Calculated properties

* 2H-WSe2 (space group P63/mmc), pair made of phosphorus at the selenium position and nitrogen at the selenium position, polytype 2H, measured unit-cell dimensions, charge q = 0: DFT (r2SCAN) (remark: such values missed their lab check, which had only other elements) Se 3d BE(defective) − BE(pristine), initial state only, single atom, higher-valued of 2 kinds of site at 4.4 Å from the defect centre -0.02 eV, initial-state ΔBE(Se 3d) vs. defect-free crystal (single atom at r = 4.9 Å from defect center) -0.05 eV, initial-state ΔBE(Se 3d) vs. defect-free crystal (single atom at r = 5.2 Å from defect center) -0.12 eV